DFT results

Q: What does HSE12 give for tetragonal NiFeHf4 [P4/mmm]?
A: The lowest optical-branch frequency at the BZ center (negative for an imaginary mode) is 55.08 cm^-1.

Q: What does hybrid DFT (HSE06) give for D022 Pd3Nb ((110) biaxial strain, ε = -1%)?
A: The lowest optical-branch frequency at the BZ center (negative for an imaginary mode) is 142.6 cm^-1.

Task: estimate the DFT (r2SCAN) result for Nb2MoCo [P4/mmm] (+1.2% uniaxial strain along [001]).
Answer: lowest optical-branch frequency at the BZ center (negative for an imaginary mode) 116.1 cm^-1

Task: estimate the DFT (r2SCAN) result for hexagonal ScTe [P63/mmc] (at 1.5 gigapascals).
Answer: lowest optical-branch frequency at the BZ center (negative for an imaginary mode) 77.81 cm^-1

Q: What does PET-OMAD-S (machine-learned potential) give for orthorhombic SnCu2Te3 [Imm2]?
A: The lowest optical-branch frequency at the BZ center (negative for an imaginary mode) is 39.74 cm^-1.

Task: estimate the DFT (r2SCAN) result for hexagonal ZnAu [P-6m2].
Answer: lowest optical-branch frequency at the BZ center (negative for an imaginary mode) 139.5 cm^-1

Q: What does MACE-MPA-0 (machine-learned potential) give for orthorhombic AlRu2Sc2 [Immm]?
A: The lowest optical-branch frequency at the BZ center (negative for an imaginary mode) is 105.0 cm^-1.

Task: estimate the PET-OMat-S (machine-learned potential) result for Ta2AlB [P63/mmc].
Answer: lowest optical-branch frequency at the BZ center (negative for an imaginary mode) 62.46 cm^-1

Task: estimate the DFT (PBEsol) result for monoclinic TlKRb2I4 [P2/m] (-1.2% axial strain in the [100] direction).
Answer: lowest optical-branch frequency at the BZ center (negative for an imaginary mode) 21.41 cm^-1, ε∞ (isotropic average) 3.474 and directionally averaged long-wavelength refractive index 1.864

Q: What does DFT (PBEsol) give for triclinic ordered BaSrTiTe3.5Se0.5 [P1] (at 6 gigapascals)?
A: The lowest optical-branch frequency at the BZ center (negative for an imaginary mode) is 30.78 cm^-1.

Q: What does DFT (r2SCAN) give for monoclinic HgCu2SiSe2Te2 [C2]?
A: The lowest optical-branch frequency at the BZ center (negative for an imaginary mode) is 34.54 cm^-1.

Task: estimate the DFT (PBEsol) result for Ti2PdAl3 [R-3m].
Answer: lowest optical-branch frequency at the BZ center (negative for an imaginary mode) 106.0 cm^-1

Q: What does N12 give for L12 Zn3Nb [Pm-3m]?
A: The lowest optical-branch frequency at the BZ center (negative for an imaginary mode) is 126.6 cm^-1.

Q: What does DFT (PBEsol) give for L12 Rh3V?
A: The lowest optical-branch frequency at the BZ center (negative for an imaginary mode) is 134.2 cm^-1.

Task: estimate the DFT (PBEsol) result for tetragonal ordered RhIn0.2Al0.8 [P4/mmm].
Answer: lowest optical-branch frequency at the BZ center (negative for an imaginary mode) 67.83 cm^-1, 300 K lattice-scattering resistivity in the basal plane 6.136 μΩ·cm, c-axis electron-phonon resistivity at room temperature 6.895 μΩ·cm, electron-phonon coupling strength λ 0.149 and mean free path le of conduction electrons at room temperature 37.42 nm

Q: What does HSE06+D3 give for ClI [P21/c]?
A: The lowest optical-branch frequency at the BZ center (negative for an imaginary mode) is 11.51 cm^-1.

Task: estimate the DFT (PBEsol) result for tetragonal ZnTiMg [P4/nmm] (using the MgHfZn cell parameters).
Answer: lowest optical-branch frequency at the BZ center (negative for an imaginary mode) 91.07 cm^-1

Q: What does WC give for orthorhombic TlHBr [Immm]?
A: The lowest optical-branch frequency at the BZ center (negative for an imaginary mode) is -195.4 cm^-1.

Task: estimate the PET-OMAD-S (machine-learned potential) result for hexagonal Al3Cu2Ba [P6/mmm].
Answer: lowest optical-branch frequency at the BZ center (negative for an imaginary mode) 102.1 cm^-1

Q: What does PET-OMAD-S (machine-learned potential) give for tetragonal AlTl2H5 [P4/mmm]?
A: The lowest optical-branch frequency at the BZ center (negative for an imaginary mode) is -71.62 cm^-1.

Q: What does hybrid DFT (HSE06) give for Ti2Ir [I4/mmm]?
A: The lowest optical-branch frequency at the BZ center (negative for an imaginary mode) is 180.0 cm^-1.

Q: What does DFT (PBEsol) give for rhombohedral ordered In0.5Ga0.5N [R-3m]?
A: The lowest optical-branch frequency at the BZ center (negative for an imaginary mode) is 126.3 cm^-1, the mean phonon thermal conductivity κph at a temperature of 300 K is 5.256 W m-1 K-1, the κ_lat ⊥ c at room temperature is 4.862 W m-1 K-1, the lattice thermal conductivity κL along c at room temperature is 6.043 W m-1 K-1 and the orientation-averaged phonon thermal conductivity at room temperature for isotopically pure material is 5.265 W m-1 K-1.

Task: estimate the MEAM (force field) result for hexagonal CSi3 [P-6m2] ((0001) biaxial strain, ε = +2.25%).
Answer: lowest optical-branch frequency at the BZ center (negative for an imaginary mode) -75.06 cm^-1

Task: estimate the DFT (r2SCAN) result for LiSc2NbO6 [R3].
Answer: lowest optical-branch frequency at the BZ center (negative for an imaginary mode) 167.2 cm^-1

Q: What does PBE0-1/3 give for rhombohedral Li4NaNBr2 [R-3m]?
A: The lowest optical-branch frequency at the BZ center (negative for an imaginary mode) is 69.43 cm^-1.

Q: What does DFT (PBEsol) give for cubic PdRb2H6 [Fm-3m] (+1.6% axial strain in the [110] direction)?
A: The lowest optical-branch frequency at the BZ center (negative for an imaginary mode) is 72.58 cm^-1, the ε∞ (isotropic average) is 2.840 and the directionally averaged long-wavelength refractive index is 1.685.

Task: estimate the DFT (PBEsol) result for orthorhombic BiIn2SbS6 [Pmn21] (ε_biax = +1.5% in the (100) plane, all other strains zero).
Answer: lowest optical-branch frequency at the BZ center (negative for an imaginary mode) 19.82 cm^-1

Q: What does DFT (r2SCAN) give for tetragonal ordered Ba0.5Ca1.5Zn [P4mm] (using the BaSr3Zn2 cell parameters)?
A: The lowest optical-branch frequency at the BZ center (negative for an imaginary mode) is 32.74 cm^-1.

Q: What does DFT (PBEsol) give for orthorhombic Cd2BeO3 [Imm2] ((001) biaxial strain, ε = -0.8%)?
A: The lowest optical-branch frequency at the BZ center (negative for an imaginary mode) is 61.61 cm^-1.

Task: estimate the MACE-MPA-0 (machine-learned potential) result for In6N2P2SbAs [P1].
Answer: lowest optical-branch frequency at the BZ center (negative for an imaginary mode) 44.57 cm^-1

Q: What does DFT (PBEsol) give for RuPdCuGa [Pmmm]?
A: The lowest optical-branch frequency at the BZ center (negative for an imaginary mode) is 86.82 cm^-1, the electron-phonon coupling strength λ is 0.298 and the mean free path le of conduction electrons at room temperature is 7.545 nm.

Q: What does SevenNet-l3i5 (machine-learned potential) give for tetragonal ordered Mg0.2Hg0.8O [I4/m] (using the MgCd4O5 cell parameters)?
A: The lowest optical-branch frequency at the BZ center (negative for an imaginary mode) is -92.69 cm^-1.